Calculated properties

When Pd2HgSb2 (P21/m) is calculated with r2SCAN+rVV10, the formation enthalpy is -0.3 eV atom⁻¹.

When CaRhTe (P63/mmc) is calculated with DFT (PBE), the formation enthalpy is -0.8 eV atom⁻¹.

When monoclinic SrSeO3 (strontium selenite) (P21/m) is calculated with DFT (PBE), the formation enthalpy is -1.9 eV atom⁻¹. When SrSeO3 (phase not stated) is measured, the formation enthalpy is -250.4 kcal/mol (298 K).

We ran r2SCAN+U+rVV10 on NaVI3 (R3c) and found that its formation enthalpy is -1.0 eV atom⁻¹.

We ran DFT (PBE) on hexagonal V4MoC5 (P-6m2) and found that its formation enthalpy is -0.4 eV atom⁻¹.

We ran r2SCAN+U on rhombohedral MgV4O5 (R3m) and found that its formation enthalpy is -2.3 eV atom⁻¹.

We ran DFT (PBE) on tetragonal RbMnAs (P4/nmm) and found that its formation enthalpy is -0.3 eV atom⁻¹.

When triclinic Ba3Fe4MoO12 (P1) is calculated with r2SCAN+U, the formation enthalpy is -2.3 eV atom⁻¹.

When hexagonal BeP2O6 (beryllium metaphosphate) (P6/mcc) is calculated with r2SCAN+rVV10, the formation enthalpy is -2.5 eV atom⁻¹.

When hexagonal Zr5CuGe3 (P63/mcm) is calculated with DFT (r2SCAN), the formation enthalpy is -0.7 eV atom⁻¹.

When orthorhombic Sr(OH)2·H2O (Pmc21) is calculated with r2SCAN+rVV10, the formation enthalpy is -1.6 eV atom⁻¹. Experimentally, Sr(OH)2·H2O (Pmc21) has a formation enthalpy of -302.3 kcal/mol for Sr(OH)2(H2O) (298 K).

We ran DFT (r2SCAN) on AgZnF5 (C2/c) and found that its formation enthalpy is -1.8 eV atom⁻¹.

We ran r2SCAN+rVV10 on trigonal MgGa2Te2Br2 (P3m1) and found that its formation enthalpy is -1.0 eV atom⁻¹.

When monoclinic SrCO3 (strontium carbonate) (P21/m) is calculated with DFT (PBE), the formation enthalpy is -2.3 eV atom⁻¹. Experiment gives SrCO3 (Pnma) a formation enthalpy of -1220.1 kJ/mol (298 K).

We ran DFT (r2SCAN) on trigonal Li2BC (P3m1) and found that its formation enthalpy is -0.3 eV atom⁻¹.

When anti-Ruddlesden-Popper Ba4Sb2O is calculated with DFT (PBE), the formation enthalpy is -1.5 eV atom⁻¹.

We ran DFT (PBE) on tetragonal Ta3Re2C3 (I4/mmm) and found that its formation enthalpy is -0.5 eV atom⁻¹.

When BaBiO2Cl (P4/mmm) is calculated with r2SCAN+rVV10, the formation enthalpy is -2.2 eV atom⁻¹.

When trigonal Cu3PtTe2I3 (P-3m1) is calculated with r2SCAN+rVV10, the formation enthalpy is -0.3 eV atom⁻¹.

When LaRh3Ge2 (P6/mmm) (no spin) is calculated with DFT (r2SCAN), the formation enthalpy is -0.9 eV atom⁻¹.

We ran DFT (r2SCAN) on rhombohedral GdPtAu4 (R3m) and found that its formation enthalpy is -0.6 eV atom⁻¹.

We ran DFT (r2SCAN) on cubic EuScF6 (Fm-3m) and found that its formation enthalpy is -4.1 eV atom⁻¹.

When MgFeS2 (R-3m) is calculated with DFT (r2SCAN), the formation enthalpy is -1.0 eV atom⁻¹.

When PaUV (P63/mmc) is calculated with DFT (PBE), the formation enthalpy is 0.1 eV atom⁻¹.

We ran DFT (r2SCAN) on LiRuMoO6 (R3) and found that its formation enthalpy is -1.7 eV atom⁻¹.

When rhombohedral Li2CaC (R-3m) is calculated with DFT (r2SCAN), the formation enthalpy is 0.4 eV atom⁻¹.

We ran DFT (r2SCAN) on hexagonal LaMgPt (P-62m) and found that its formation enthalpy is -1.0 eV atom⁻¹.

We ran DFT (r2SCAN) on tetragonal TlCu2InSe4 (I-42m) and found that its formation enthalpy is -0.4 eV atom⁻¹.

When tetragonal AgIn5Po8 (P-42m) is calculated with r2SCAN+rVV10, the formation enthalpy is -0.2 eV atom⁻¹.

When trigonal CaMoO3(SeO3) (P3) is calculated with r2SCAN+U, the formation enthalpy is -2.0 eV atom⁻¹.

We ran DFT (r2SCAN) on YPdSi (Pmmn) and found that its formation enthalpy is -1.1 eV atom⁻¹.

We ran DFT (r2SCAN) on o-MoRuP (spin-paired calculation) and found that its formation enthalpy is -0.6 eV atom⁻¹.